* argentic fluoride, thin film exposing the (010) face, ~11 Å thick, outermost F replaced by I: optB88-vdW WF 5.21 eV
* TlK, thin film exposing the (11-20) face, ~11 Å thick, outermost Tl replaced by Hg: PBEsol (remark: doubtful: the cells may differ in a second way, such as a distortion that only some of them made, so their differences needn't come from the stated change) WF 2.69 eV
* β-tantalum heminitride (10-11) surface, thickness t = 6.7 Å: PBEsol WF 3.68 eV
* TiTaNiAu (space group P4mm), (110) surface, 9.0 Å film: TASK WF 4.13 eV